Computed values

When CrMoNi$_6$ (P2$_1$/m) (2/2 superlattice) is calculated with AM05 (remark: not the ground state), the density of states N(E) averaged over approximately E$_F$ ± 0.4 eV is 1.011 states/eV per atom and the maximum site-projected spin moment is 0.003 Bohr magnetons.
When NbMoNi6 (Pmm2) (1 + 1 superlattice) is calculated with SCAN, the density of states N(E) averaged over approximately E$_F$ ± 0.4 eV is 0.669 states/eV per atom.